- bare Ir(111), surface Ir atom (bonded to 9 Ir, and to F of the adsorbate; level with the adsorbate-free surface's top heavy atom; one of 2 alike) beside the adsorbed product of the step WF5* → WF4* + F* (earlier: WF6 dissociates at its bond to F), coverage 0.98 per nm²: PBEsol ΔSCF on r2SCAN+rVV10 geometries (remark: its lab check passed, but had no case like this; the product may have lower forms) binding energy Eb of the iridium 4f7/2 level with respect to the Fermi energy after calibration to one experimental line 60.93 eV, ΔEB(Ir 4f7/2) relative to the substrate line 0.13 eV